At the r2SCAN+rVV10 level, La₀.₆₂Hf₀.₃₈O₁.₆₉ glass (remark: a learned potential made the glass; this method failed its lab check; its conductivities tend to be low) shows a κAF(300 K) of 0.740 W/(m K) and a 300 K thermal diffusivity of 0.334 mm²/s.
According to r2SCAN+rVV10, S₅Sb₄₀Se₅₅ glass (remark: a learned potential made the glass; this method failed its lab check; its conductivities tend to be low) has a κAF(300 K) of 0.187 W/(m K) and a 300 K thermal diffusivity of 0.142 mm²/s.
According to r2SCAN+rVV10, Hf₀.₇₄Si₀.₂₆O₂ glass (remark: a learned potential made the glass; this method failed its lab check; its conductivities tend to be low) has a κAF(300 K) of 0.678 W/(m K) and a 300 K thermal diffusivity of 0.293 mm²/s.
At the r2SCAN+rVV10 level, S₁₉Sb₅₃Te₂₈ glass (remark: a learned potential made the glass; this method failed its lab check; its conductivities tend to be low) shows a κAF(300 K) of 0.158 W/(m K) and a 300 K thermal diffusivity of 0.127 mm²/s.
According to r2SCAN+rVV10, Hf₀.₄Ta₀.₃₅Ba₀.₂₅O₁.₉₂₅ glass (remark: a learned potential made the glass; this method failed its lab check; its conductivities tend to be low) has a κAF(300 K) of 0.586 W/(m K) and a 300 K thermal diffusivity of 0.273 mm²/s.
At the r2SCAN+rVV10 level, amorphous As36Ge24Te40 (remark: a learned potential made the glass; this method failed its lab check; its conductivities tend to be low) shows a κAF(300 K) of 0.141 W/(m K) and a 300 K thermal diffusivity of 0.109 mm²/s.
According to r2SCAN+rVV10, Ta₀.₄₃Zr₀.₃₅La₀.₂₂O₂.₁₀₅ glass (remark: a learned potential made the glass; this method failed its lab check; its conductivities tend to be low) has a κAF(300 K) of 0.803 W/(m K) and a 300 K thermal diffusivity of 0.341 mm²/s.
At the r2SCAN+rVV10 level, Hf₀.₈₈Si₀.₁₂O₂ glass (remark: a learned potential made the glass; this method failed its lab check; its conductivities tend to be low) shows a κAF(300 K) of 0.803 W/(m K) and a 300 K thermal diffusivity of 0.322 mm²/s.